elemental silicon (P6₃/mmc) (hexagonal-diamond structure, in tension along [2-1-10], other stresses relaxed) was studied in r²SCAN, where its min. Si-Si distance at max. stress (neighbors defined at zero strain) equals 2.36 Å and its length of the longest original Si–Si bond at the stress maximum equals 2.60 Å. Within HSE06, Al on Si's site next to Ge on Si's site in 4H-SiC (P63mc) (4H polytype, charge 0, spin 1/2, on the hexagonal site of Si and the hexagonal site of Si, about C1 symmetry, nucleus: Si with 4 C at 1.87 to 1.90 Å, 1.87 Å from the atom with the most spin) (remark: probably depends on the cell's size) is found to have an atomic spin population (Voronoi partitioning) of 0.008 electrons, a spin-up minus spin-down s occupation in the atom's PAW sphere of -0.002 electrons, an integrated p spin density inside the atomic PAW sphere of 0.005 electrons and an integrated d spin density inside the atomic PAW sphere of 0.008 electrons. Within DD-PBE0 on HSE06 geometries, Si on B's site in h-BN (P63/mmc) (at the measured lattice, charge 0, spin 1/2, about C3v symmetry, nucleus: B with 3 N at 1.45 Å, 4.05 Å from the atom with the most spin, mean of 3 alike) is found to have a ¹¹B isotropic HFCC of -0.11 MHz, an A_dip(¹¹B) (A∥ = A_iso + 2A_dip) of 0.46 MHz, a boron-11 quadrupole coupling constant (QCC) of 3.74 MHz and an atomic spin population (Voronoi partitioning) of 0.001 electrons. Within HISS + transition-state theory with r²SCAN prefactors, O_i defect in amorphous In-Ga oxide, cation ratio In:Ga = 3:1 (mean of the values at the individual sites) (remark: a learned potential made the glass; not checked against measurements; it may sooner change its charge at some sites; a lower hop is often missed; leaves out hops that are too fast for the theory, which lowers the mean) is found to have a log10 of the excess O²⁻ hopping rate in s⁻¹ over the lowest barrier, charge state -2, at 100 °C of -0.5, a log10 of the excess O²⁻ hopping rate in s⁻¹ over the lowest barrier, charge state -2, at 250 °C of 3.4 and a log10 of the excess O²⁻ hopping rate in s⁻¹ over the lowest barrier, charge state -2, at 400 °C of 5.6. Within transition-state theory on HSE06-D3(BJ)//r²SCAN+rVV10, the reaction GeH4(g) → GeH3* + H* (dissociative adsorption; GeH3 goes to the In rest atom and H to the In adatom) at an adatom and the nearest rest atom (bare In and bare In) on bare InN(0001)-2×2 surface with In adatoms (1.30 nm² simulation cell) (remark: r2SCAN+rVV10 missed its lab check on barriers; its electronic state is in doubt; the path was followed in a higher electronic state; the surface has already gained unpaired spins) is found to have a log₁₀ of the first-order rate constant for reaction from the adsorbed state, in s⁻¹, at 400 °C of 7.4, a log₁₀ of the first-order rate constant for reaction from the adsorbed state, in s⁻¹, at 550 °C of 8.2 and a log₁₀ of the first-order rate constant for reaction from the adsorbed state, in s⁻¹, at 700 °C of 8.8. an O vacancy with added N near the interface of Al2O3 on Si(001) (0.2 Å into the amorphous Al2O3 from interface 1, the upper (001) face of Si against Al2O3) was studied in HSE06 (remark: one site in one model; shallow levels aren't counted), where its stable charge state at the Si VBM equals 0.00 e and its equilibrium charge state at E_F = E_C in Si equals -1 e. Within r²SCAN+rVV10, the reaction SiH3* → SiH2* + H* (further dissociation; following SiH3(NiPr2) → SiH3* + NiPr2*; the grafted Si is bonded to one Ge of the surface) on bare p(2×2) reconstruction of Ge(100), dimers buckled (1.28 nm² simulation cell) (remark: not checked against measurements; a lower path may exist; a spin crossing wasn't calculated; a state may be no true minimum; a structure isn't fully relaxed) is found to have a reverse barrier of 1.10 eV. Within HSE06 on r²SCAN geometries, a metal with a share of the trapped electrons at an O vacancy holding one H (charge -1; with two electrons trapped on metals) in low-density amorphous InGaZnO₄ (5.53 g/cm³) (remark: such values missed their lab check; a learned potential made the glass; some sites may ionize in a larger cell; some sites include a lasting rearrangement of the glass; most sites are probably less stable than at charge +1) is found to have a site-averaged magnitude of the ⁷¹Ga NMR quadrupolar coupling C_Q (5 such Ga sites) of 24.5 MHz, a ⁷¹Ga QCC magnitude (C_Q), min. of 5 sites where the metal is Ga of 18.2 MHz, a maximum absolute ⁷¹Ga quadrupolar coupling constant C_Q among 5 sites where that atom is Ga of 31.1 MHz and a SD (1σ) of absolute ⁷¹Ga C_Q values (5 Ga sites) of 5.0 MHz. Within DD-r²SCAN, a C atom occupying an O lattice site (CO) in A-type lanthanum sesquioxide (M_tot = 1 μ_B at q = +1, M_tot = 2 μ_B at q = 0, metastable state at q = 0) (remark: one charge is never the lowest (negative U)) is found to have a charge-state transition level (0/+) referenced to the VBM of 4.86 eV and a charge-state transition level (0/+) under the CBM of 1.17 eV. Within PBEsol ΔSCF on r²SCAN+rVV10 geometries, an O atom (in C8H24N4O3Ta; bonded to H and O) of the adsorbed product of the step O-Ta(NMe2)4* + O3 → O-Ta(NMe2)3(NMeCH2-OOOH)* (earlier: Ta(NMe2)5 binds at O-H and loses NMe2 as HNMe2) on hydroxylated α-cristobalite SiO₂(101) (single silanols, 4.9 OH/nm²) (adsorption density 0.61 nm⁻²) (remark: not checked against measurements; the product may have lower forms; less sure, as electrons probably drifted into a level that the hole pulls down) is found to have an O 1s core-level shift (CLS) from O bonded to O in the free O₃ molecule of -2.46 eV. An F atom (in C5HF6O2; bonded to C, and to Y of the surface) of reacted hexafluoroacetylacetone (enol) (split into C5HF6O2 (on Y) and H (on O)) on fluorinated bixbyite Y₂O₃(111) at a bridging F coverage of 3.1 nm⁻² (adsorption density 0.52 nm⁻²) was studied in HSE06 ΔSCF on r²SCAN+rVV10 geometries (remark: not checked against measurements; other products may be lower), where its core-level F 1s binding-energy shift (relative to F bonded to C in gaseous Hhfac, F-C 1.35 Å) equals -1.14 eV. Within r²SCAN + Landauer transport, the (41-51) twin boundary in WC-type TaN (remark: this method missed its lab check on pure metals' clean boundaries; a lower structure may exist; sensitive to the cell, as the crystal has few channels) is found to have an area-specific resistance of 136 fΩ m², a R̄ of 82.5 % and a Landauer G/A of 0.006042 ×10¹⁵ S/m².